Computed values

Crystal & Symmetry & Case & Theory & Result & expt. \\
\hline
luzonite-type Ga$_{3}$InN$_{4}$ & - & - & PET-OMat-S (machine-learned potential) & ΔE$_{f}$ -0.34 eV atom⁻¹ & - \\
rhombohedral GaAl$_{3}$O$_{6}$ & R3 & +1.6% biaxial strain in the (0001) plane & DFT (PBE) & volume 9.3 Å³ per atom & - \\
chalcopyrite CuAlSe2 & I-42d & +3% biaxial strain in the (001) plane, other dimensions held & HSE06 hybrid DFT & computed band gap E$_{g}$ 1.97 eV & unstrained CuAlSe2 (chalcopyrite, I-42d): band gap 2.67 eV \\
rhombohedral CuFeHf$_{2}$O$_{6}$ & R3 & - & MACE-MPA-0 (machine-learned potential) & Hill-averaged shear modulus G$_{H}$ 44.00 GPa; Hill-averaged Young's modulus 120.2 GPa; elastic modulus C$_{11}$ 258.0 GPa; elastic modulus C$_{12}$ 144.7 GPa; elastic modulus C$_{13}$ 93.46 GPa; elastic modulus C$_{33}$ 195.8 GPa & - \\
monoclinic MoReS$_{2}$Te$_{2}$ & Pm & - & PBE+D3(BJ) & ΔE$_{f}$ -0.39 eV atom⁻¹ & - \\
MoRe & P3m1 & at 16 GPa & DFT (PBE) & volume 14.7 Å³ per atom & - \\
HfZrO4 & P-3m1 & - & PBE+D3(BJ) & volume 14.0 Å³ per atom & - \\
tetragonal Ga$_{7}$As$_{6}$Sb & I$\bar{4}$m2 & +0.8% biaxial strain in the (001) plane & DFT (PBEsol) & strain energy 0.889 meV atom⁻¹; mean in-plane stress σ$_{∥}$ (positive = tensile) 0.841 GPa & - \\
monoclinic RuCo$_{2}$NiSi$_{8}$ & P2/m & -0.5% biaxial strain in the (001) plane & SCAN & mean density of states in a window of roughly ±0.4 eV centred on E$_{F}$ 0.313 states/eV per atom & - \\
trigonal W$_{2}$Mo$_{2}$SSe$_{7}$ & P3m1 & - & GFN1-xTB (tight binding) & computed band gap E$_{g}$ 0.52 eV & - \\
trigonal Cs$_{3}$BiSbBr$_{9}$ & P3m1 & - & PET-OMAD-S (machine-learned potential) & Hill-averaged shear modulus G$_{H}$ 5.72 GPa; Hill-averaged Young's modulus 14.66 GPa; elastic modulus C$_{11}$ 17.34 GPa; elastic modulus C$_{12}$ 7.52 GPa; elastic modulus C$_{13}$ 7.31 GPa; elastic modulus C$_{33}$ 21.72 GPa & - \\
hexagonal Zr$_{2}$GeO$_{3}$ & P$\bar{6}$m2 & - & DFT (PBEsol) & mean density of states in a window of roughly ±0.2 eV centred on E$_{F}$ 0.515 states/eV per atom & - \\